| crystal | symmetry | system | theory | remark | result |
|---|---|---|---|---|---|
| amorphous SiO2 of low density | - | one HCl molecule | rev-vdW-DF2 on r²SCAN+rVV10 geometries | not checked against measurements; the glass is a bond-switching model | solution energy E_sol at the lowest-energy site (gas-phase reference, negative = bound, median over 5 simulation cells) -0.37 eV |
| dissociation of adsorbed MoBr₄ into adsorbed MoBr₃ and Br on Br-precovered Mo(110) (5.3 Br atoms per nm²) | - | 1.12 nm² cell | RPBE//rev-vdW-DF2 | the layer rearranges into a higher form than its reference, and a lower one may exist; the barrier may be too high, as the path starts above the reactants' lowest state; no saddle, and the path may rise further | ΔE from the separately adsorbed products to the top of the proposed path 1.37 eV |
| Ir single atom on pristine 1T-phase ZrS₂ monolayer, free-standing | - | - | RPBE on r²SCAN+rVV10 geometries | the same calculation in r2SCAN+rVV10 missed its lab check; may not be converged | energy of the transition state for crossing the sheet, with the free atom as zero -2.80 eV |
| ligand-dissociation step Ir(cyclo[C(CH₂)CHCHCHCH])* ⟶ Ir* + cyclo[C(CH₂)CHCHCHCH]* at the Ir(111) surface | - | - | RPBE//rev-vdW-DF2 | this method puts whole depositions too far uphill | ΔE of reaction with adsorbates at infinite separation 0.63 eV |
| anatase TiO₂ (101) (bulk I41/amd, free-standing slab, 4 cation layers) | - | at -2% biaxial strain, bare | HSE06 on r²SCAN+rVV10 geometries | not checked against measurements; the k-mesh can miss a band edge | mean electron affinity χ of the two faces, referenced to the bulk conduction band minimum 4.70 eV |
| Cu | Fm-3m | in tension along [210], other stresses relaxed | r2SCAN | this method missed its lab check | ideal tensile strength (first maximum of the true stress) 6.04 GPa; ideal strength to Young's modulus ratio 0.051 |
| Hf₅NiSn₃ | P6₃/mcm, #193 | r2SCAN structure | HSE06 + Boltzmann transport with a constant relaxation time | the same calculation in r2SCAN missed its lab check on Hall coefficients for a constant mean free path; a component's sign depends on the scattering that is assumed; so anisotropic that a polycrystal's value can lie far from the mean | ordinary low-field Hall coefficient R_H for B ∥ a at 295 K (negative for electrons) -1.87 ×10⁻¹⁰ m³/C; low-field ordinary R_H (295 K, H ∥ c) -2.29 ×10⁻¹⁰ m³/C; 295 K ordinary Hall coeff. (low field, avg. over directions, − for electrons, + for holes) -2.01 ×10⁻¹⁰ m³/C |
| In-Ga-Zn oxide (amorphous, 1:3:2 metal atomic ratio) | - | O atom (bonded to 1 In, 1 Ga and 2 Zn; 3.98 Å from the defect) at an O vacancy holding one H (charge +1; as H on metal; the missing O was bonded to 1 In and 2 Ga; nearest metals Ga at 1.9 Å, Ga at 1.9 Å, In at 2.7 Å, Zn at 3.4 Å and In at 3.5 Å) | r2SCAN | such values missed their lab check; a learned potential made the glass | C_Q(¹⁷O) -1.33 MHz; quadrupole asymmetry parameter η 0.57 |
| bare Ru(0001) substrate | - | ordered monolayer of the sulfonic acid C8H18O3S (R-SO3H → RSO3* + ½ H2, R = octyl), 3.97 molecules per nm², 1 per cell | BEEF-vdW on rev-vdW-DF2 geometries | this kind of calculation missed its lab check; such changes were mostly too negative | change in work function after coating (Δφ) -2.67 eV |
| a-InGaZnO₄ (low density, 4.75 g/cc) | - | O atom (neighbours Ga at 1.86 Å (which has 4 O), Zn at 1.95 Å (4 O), In at 2.09 Å (3 O); 3.37 Å from the defect) at an O vacancy holding one H (charge 0; as H on metal; the missing O was bonded to 2 In and 1 Ga; nearest metals Ga at 1.6 Å, In at 2.3 Å, In at 3.2 Å, Ga at 3.3 Å and In at 3.6 Å) | LAK on r²SCAN geometries | not checked against measurements; a learned potential made the glass; this form is never the stable one in HSE06 | ¹⁷O isotropic hfcc -107 MHz; ¹⁷O hyperfine tensor eigenvalue closest to zero -95.0 MHz; ¹⁷O hyperfine coupling A_yy (intermediate-magnitude principal value) -95.0 MHz; ¹⁷O HFC tensor principal value of greatest magnitude -130 MHz |
| bare Si(001)-2×1 surface | - | reaction SiHCl3(g) → SiHCl2* + Cl* (dissociative adsorption; the two halves go to the two atoms of one dimer) at whichever two nearby dimer atoms give the lowest path (bare Si and bare Si), 2.36 nm² cell | transition-state theory on HSE06-D3(BJ)//r²SCAN+rVV10 | r2SCAN+rVV10 missed its lab check on barriers; a barrierless path may exist | lg(r/s⁻¹) per free surface site, gas → TS, 1 Torr, 400 °C 3.7; lg(r/s⁻¹) per free surface site, gas → TS, 1 Torr, 600 °C 3.2; lg(r/s⁻¹) per free surface site, gas → TS, 1 Torr, 800 °C 2.9; lg(r/s⁻¹) per free surface site, gas → TS, 1 Torr, 1000 °C 2.7; log10 of the rate constant in s⁻¹ from the adsorbed state at 400 °C 11.1; log10 of the rate constant in s⁻¹ from the adsorbed state at 600 °C 11.2 |
| amorphous Si₃N₄ with 4.3 NH₂ and 4.3 NH per 100 Å² of surface | - | reaction N-H* + HfCp(NMe2)3 → N-Hf(C5H5)(NMe2)2* + HNMe2 (HfCp(NMe2)3 = (cyclopentadienyl)tris(dimethylamido)hafnium) at a full inhibitor layer of acetic acid (bound by AcOH + NH2* → C2H3O2* + NH3; 4.3 per nm²), 1.16 nm² cell, gas at 10 Pa | transition-state theory on HSE06-D3(BJ)//r²SCAN+rVV10 | not checked against measurements; from a constrained structure, not a true saddle; its edge-sharing tetrahedra may be unusually reactive; one patch of a glass that a learned potential made; the slab has a lower form; with estimated vibrations | Arrhenius activation energy E_a with the adsorbed state as initial state, T = 250 °C 2.17 eV; common logarithm of the forward reaction rate coefficient (per second, from the adsorbed state) at 250 °C -9.9; log10 of the reactive uptake coefficient at 250 °C -23.8 |
| Si2ON2 | Cmc21 | Gd on Si's site | HSE06 | the host's gap may be too narrow; not checked against measurements; 4f levels left out | ε(+3/0) − E_v 0.73 eV; E_c − ε(+3/0) 5.87 eV; ε(0/−1) − E_v 1.07 eV; E_c − ε(0/−1) 5.52 eV |
| HF adsorbed on the Al-terminated (110) surface of γ-TiAl | - | - | rev-vdW-DF2 | this method missed its lab check on binding energies; some starts fell apart, so it may be short-lived | ΔG of adsorption at 200 °C and a pressure of 10 Pa, harmonic adsorbate model 0.64 eV; ΔG of adsorption at 300 °C and a pressure of 10 Pa, harmonic adsorbate model 0.82 eV; ΔG of adsorption at 400 °C and a pressure of 10 Pa, harmonic adsorbate model 1.00 eV |
| In₂O₃ in the amorphous phase | - | In atom (bonded to 5 O; 3.99 Å from the defect) at interstitial H (charge +1; as a hydroxyl; nearest metals In at 2.5 Å, In at 2.5 Å, In at 2.7 Å, In at 2.8 Å and In at 2.9 Å) | LAK on r²SCAN geometries | such values missed their lab check, which had only other elements; a learned potential made the glass | C_Q(¹¹⁵In) -105 MHz |
| aqueous reaction H3PO4 + Hf(OH)3(OAl(OH)2(H2O)) → P(O)(OH)2(OHf(OH)3) + Al(OH)3(H2O) | - | undissociated molecules at 1 mol/L in pure water, no explicit solvent | ωB97M-V/SMD//B3LYP-D4 | checked against only a few measurements | Gibbs free energy of reaction at 25 °C -13.1 kJ mol⁻¹; reaction energy (electronic, no ZPE or thermal corrections) -6.7 kJ mol⁻¹ |